Simulation summary

Formula; System; Method; Remark; Ratio of free-electron concentration to dopant concentration
SiGe (space group F-43m) doped with 7.3×10²⁰ cm⁻³ P occupying 3.12% of the Si sublattice; non-SOC calculation, ordered alloy host at its undoped r2SCAN lattice constants, periodic neutral impurity array; r2SCAN; not checked against measurements; 1